{"formula": "CH₂CHCH₂ loss from Rh(CH₂CHCH₂)(CO)₂* to give Rh(CO)₂* and CH₂CHCH₂* on Rh(111) with a pre-existing adlayer of 2.0 CH₂CHCH₂ per nm²", "case": "cell cross-section 1.01 nm^2", "xc": "harmonic transition-state theory on RPBE//rev-vdW-DF2", "remark": "the layer rearranges into a higher form than its reference, and a lower one may exist; DFT didn't follow the whole path; may be too fast, as any rise to the separated fragments isn't counted", "200 °C forward rate constant, log10(k/s⁻¹)": -4.2, "300 °C forward rate constant, log10(k/s⁻¹)": -1.3, "400 °C forward rate constant, log10(k/s⁻¹)": 0.7, "log10 of the reactive sticking coefficient at 300 °C, neglecting site blocking by the layer": -9.9}
{"formula": "reaction Ru(hfac)2(CO)2* → Ru(hfac)2(CO)* + CO* on Ru(0001) precovered with 0.6 hfac per nm²", "case": "1.59 nm² cell, hfac: hexafluoroacetylacetonate", "xc": "harmonic transition-state theory on r2SCAN+rVV10//rev-vdW-DF2", "remark": "the same calculation in rev-vdW-DF2 missed its lab check on clean surfaces' barriers; an adsorbed state may be short-lived; may be too fast, as any rise to the separated fragments isn't counted", "200 °C forward rate constant, log10(k/s⁻¹)": 8.8, "300 °C forward rate constant, log10(k/s⁻¹)": 9.7, "400 °C forward rate constant, log10(k/s⁻¹)": 10.3}